crystal  symmetry  case  theory  volume per atom [A^3/atom]
Hf2S  P6_3/mmc, hexagonal  external pressure of 12 GPa  DFT-PBE  18
ScCdInO4  Imma, orthorhombic  under uniaxial strain of -1.5% in the [100] direction  DFT-PBE  14
CsCl-type RuSi  -  -  DFT (LDA)  12
WMo2N3  P-6m2, hexagonal  biaxially strained by -2% in the (11-20) plane  DFT-PBEsol  10
HfTiO4  Pmmm, orthorhombic  under uniaxial strain of -1.5% in the [010] direction  DFT-r2SCAN  11
Mg3Zn5O8  Pm, monoclinic  -  rigid-ion Morse (force field)  12
W4AlC3  P6_3/mmc, hexagonal  -  DFT-PBE  12
MoCrO6  Pm  -  PBE+D3(BJ)  15